Simulation summary

r2SCAN gives F6INa in R-3 a ρ_calc of 3.905 g/cm^3, an average nearest-neighbor distance of 2.088 angstrom, a lattice parameter along the a axis of 7.290 angstrom, a unit-cell parameter c of 7.313 angstrom and an average Na-site bond length (12 nearest neighbors) of 2.805 angstrom.
PBEsol predicts that CdGaSbTe in R3m has a ρ_calc of 5.733 g/cm^3, an average nearest-neighbor distance of 2.694 angstrom, a lattice parameter along the a axis of 4.422 angstrom, a unit-cell parameter c of 22.14 angstrom and an average Te-site bond length (4 nearest neighbors) of 2.762 angstrom.
PBEsol predicts that AgLu2Pd in P4/mmm has a ρ_calc of 11.42 g/cm^3, an average nearest-neighbor distance of 2.961 angstrom, a lattice parameter along the a axis of 3.423 angstrom, a unit-cell parameter c of 7.003 angstrom and an average Lu-site bond length (14 nearest neighbors) of 3.186 angstrom.
r2SCAN gives CuLa2NPt in P4/mmm a ρ_calc of 9.096 g/cm^3, an average nearest-neighbor distance of 2.427 angstrom, a lattice parameter along the a axis of 5.152 angstrom, a unit-cell parameter c of 3.785 angstrom and an average Cu-site bond length (2 nearest neighbors) of 1.893 angstrom.
r2SCAN predicts that InAlSb2 in Pmm2 has a ρ_calc of 4.962 g/cm^3, an average nearest-neighbor distance of 2.735 angstrom, a lattice parameter along the a axis of 4.501 angstrom, a lattice parameter b of 4.501 angstrom, a unit-cell parameter c of 19.10 angstrom and an average Sb-site bond length (4 nearest neighbors) of 2.757 angstrom.
r²SCAN+rVV10 predicts that Cr2S6Ta in C2/m has a ρ_calc of 4.745 g/cm^3, an average nearest-neighbor distance of 2.384 angstrom, a lattice parameter along the a axis of 12.64 angstrom, a lattice parameter b of 3.418 angstrom, a unit-cell parameter c of 8.029 angstrom and a conventional-cell β of 105.7 deg.
r2SCAN predicts that SrAs2SeS3 in P1 has a ρ_calc of 3.518 g/cm^3, an average nearest-neighbor distance of 2.349 angstrom, a lattice parameter along the a axis of 5.730 angstrom, a lattice parameter b of 5.959 angstrom, a unit-cell parameter c of 6.223 angstrom and an average distance from S to the nearest atom of 2.214 angstrom.
HSE06 gives CdMg3S2Te2 in Pm a ρ_calc of 3.682 g/cm^3, an average nearest-neighbor distance of 2.546 angstrom, a lattice parameter along the a axis of 7.462 angstrom, a lattice parameter b of 4.312 angstrom, a unit-cell parameter c of 7.499 angstrom and a conventional-cell β of 109.4 deg.
r2SCAN predicts that AgPt2Zn in I-4m2 has a ρ_calc of 15.25 g/cm^3, an average nearest-neighbor distance of 2.769 angstrom, a lattice parameter along the a axis of 4.005 angstrom, a unit-cell parameter c of 7.648 angstrom and an average Ag-site bond length (12 nearest neighbors) of 2.790 angstrom.
PBEsol gives Si2CGe in Pmm2 (-0.75% uniaxial strain along [010]) a ρ_calc of 3.815 g/cm^3 and an average nearest-neighbor distance of 2.069 angstrom.
r2SCAN gives Al2NP in P-4m2 a ρ_calc of 2.775 g/cm^3, an average nearest-neighbor distance of 2.063 angstrom, a mean interatomic distance between phosphorus and its 4 nearest neighbouring atoms of 2.286 angstrom and a mean interatomic distance between nitrogen and its 4 nearest neighbouring atoms of 1.988 angstrom.
PBEsol predicts that BiTlF6 in R-3 has a ρ_calc of 5.655 g/cm^3, an average nearest-neighbor distance of 2.184 angstrom, a lattice parameter along the a axis of 5.906 angstrom, a unit-cell parameter c of 15.38 angstrom and an average Tl-site bond length (6 nearest neighbors) of 2.175 angstrom.
r2SCAN gives Zr2Ag3Ge in Pmm2 a ρ_calc of 8.669 g/cm^3, an average nearest-neighbor distance of 2.768 angstrom, a lattice parameter along the a axis of 2.984 angstrom, a lattice parameter b of 4.652 angstrom, a unit-cell parameter c of 7.986 angstrom and an average Ag-site bond length (3 nearest neighbors) of 2.678 angstrom.
PBEsol gives Ta2CO in P-3m1 a ρ_calc of 14.57 g/cm^3, an average nearest-neighbor distance of 2.223 angstrom, a lattice parameter along the a axis of 2.919 angstrom, a unit-cell parameter c of 12.05 angstrom and an average O-site bond length (6 nearest neighbors) of 2.307 angstrom.
r2SCAN predicts that ordered Na2S0.5Se0.5 in R-3m has a ρ_calc of 2.312 g/cm^3, an average nearest-neighbor distance of 2.839 angstrom, a lattice parameter along the a axis of 4.688 angstrom, a unit-cell parameter c of 22.98 angstrom and an average distance from the Na site to its first coordination shell of 3.048 angstrom.
PBEsol predicts that AlIn2 in C2/m has a ρ_calc of 6.254 g/cm^3, an average nearest-neighbor distance of 3.044 angstrom, a lattice parameter along the a axis of 10.49 angstrom, a lattice parameter b of 4.231 angstrom, a unit-cell parameter c of 6.529 angstrom and a conventional-cell β of 109.9 deg.
r2SCAN predicts that CuZnZr4 in P4/mmm has a ρ_calc of 6.891 g/cm^3, an average nearest-neighbor distance of 2.884 angstrom, a lattice parameter along the a axis of 3.251 angstrom, a unit-cell parameter c of 11.26 angstrom and an average Zr-site bond length (12 nearest neighbors) of 3.093 angstrom.
r2SCAN predicts that Cu2CdGeTeSSe2 in Cm has a ρ_calc of 5.562 g/cm^3, an average nearest-neighbor distance of 2.384 angstrom, a lattice parameter along the a axis of 8.217 angstrom, a lattice parameter b of 8.206 angstrom, a unit-cell parameter c of 6.855 angstrom and a conventional-cell β of 125.6 deg.
r2SCAN predicts that Bi2ScO4F in C2/m has a ρ_calc of 8.287 g/cm^3, an average nearest-neighbor distance of 2.228 angstrom, a lattice parameter along the a axis of 10.53 angstrom, a lattice parameter b of 3.370 angstrom, a unit-cell parameter c of 6.814 angstrom and a conventional-cell β of 115.2 deg.
r2SCAN gives AsSeZr in Immm a ρ_calc of 6.568 g/cm^3, an average nearest-neighbor distance of 2.656 angstrom, a lattice parameter along the a axis of 3.686 angstrom, a lattice parameter b of 5.232 angstrom, a unit-cell parameter c of 12.86 angstrom and an average As-site bond length (6 nearest neighbors) of 2.775 angstrom.
PBEsol predicts that Cu2HgLaZn in F222 has a ρ_calc of 9.354 g/cm^3, an average nearest-neighbor distance of 2.631 angstrom, a mean interatomic distance between zinc and its 4 nearest neighbouring atoms of 2.626 angstrom and a mean interatomic distance between mercury and its 4 nearest neighbouring atoms of 2.626 angstrom.
HSE06 predicts that CaSn3O4 in P-62c has a ρ_calc of 5.527 g/cm^3, an average nearest-neighbor distance of 2.147 angstrom, a lattice parameter along the a axis of 7.350 angstrom, a unit-cell parameter c of 5.910 angstrom and an average Ca-site bond length (8 nearest neighbors) of 2.764 angstrom.
r2SCAN gives BiCdNaSr in F-43m a ρ_calc of 5.772 g/cm^3, an average nearest-neighbor distance of 3.430 angstrom, a lattice parameter along the a axis of 7.922 angstrom and an average Cd-site bond length (8 nearest neighbors) of 3.430 angstrom.
r2SCAN predicts that B4InSb5 in Imm2 has a ρ_calc of 6.124 g/cm^3, an average nearest-neighbor distance of 2.340 angstrom, a lattice parameter along the a axis of 3.832 angstrom, a lattice parameter b of 19.64 angstrom, a unit-cell parameter c of 5.525 angstrom and an average B-site bond length (4 nearest neighbors) of 2.314 angstrom.
r2SCAN gives Ca4RuIrRh2N4 in Fmmm a ρ_calc of 6.259 g/cm^3, an average nearest-neighbor distance of 2.090 angstrom, a lattice parameter along the a axis of 7.515 angstrom, a lattice parameter b of 7.526 angstrom, a unit-cell parameter c of 13.43 angstrom and a mean interatomic distance between iridium and its 2 nearest neighbouring atoms of 1.896 angstrom.
r2SCAN predicts that NaLi2Ta3O6 in Cm has a ρ_calc of 9.244 g/cm^3, an average nearest-neighbor distance of 2.126 angstrom, a lattice parameter along the a axis of 5.032 angstrom, a lattice parameter b of 8.716 angstrom, a unit-cell parameter c of 5.783 angstrom and a conventional-cell β of 106.8 deg.
r2SCAN predicts that CGaOSc in R-3m has a ρ_calc of 4.929 g/cm^3, an average nearest-neighbor distance of 2.053 angstrom, a lattice parameter along the a axis of 3.295 angstrom, a unit-cell parameter c of 30.67 angstrom and an average Ga-site bond length (4 nearest neighbors) of 2.015 angstrom.
r2SCAN predicts that ordered MnSe0.125Te0.875 in P3m1 (remark: not the ground state) has a ρ_calc of 4.639 g/cm^3, an average nearest-neighbor distance of 2.720 angstrom, a lattice parameter along the a axis of 4.472 angstrom, a unit-cell parameter c of 29.18 angstrom and an average Mn-site bond length (4 nearest neighbors) of 2.739 angstrom.
PBEsol gives CoRu5 in P4/mmm a ρ_calc of 12.15 g/cm^3, an average nearest-neighbor distance of 2.598 angstrom, a lattice parameter along the a axis of 2.639 angstrom, a unit-cell parameter c of 11.08 angstrom and an average Ru-site bond length (12 nearest neighbors) of 2.639 angstrom.
r2SCAN predicts that NbO4Y in C2/m has a ρ_calc of 4.448 g/cm^3, an average nearest-neighbor distance of 1.969 angstrom, a lattice parameter along the a axis of 13.47 angstrom, a lattice parameter b of 3.975 angstrom, a unit-cell parameter c of 7.140 angstrom and a conventional-cell β of 106.3 deg. Measurements on NbO4Y (β-fergusonite, C2/c) find a density of 5.57 g/cm³ (calculated from cell).
r2SCAN predicts that C2Cr2Nb in R-3m has a ρ_calc of 6.993 g/cm^3, an average nearest-neighbor distance of 2.008 angstrom, a lattice parameter along the a axis of 2.971 angstrom, a unit-cell parameter c of 20.58 angstrom and an average Cr-site bond length (3 nearest neighbors) of 1.952 angstrom.
r2SCAN gives Pt4AgTiCu4 in Pmmm a ρ_calc of 14.11 g/cm^3, an average nearest-neighbor distance of 2.654 angstrom, a lattice parameter along the a axis of 2.820 angstrom, a lattice parameter b of 3.572 angstrom, a unit-cell parameter c of 13.90 angstrom and a mean interatomic distance between copper and its 12 nearest neighbouring atoms of 2.706 angstrom.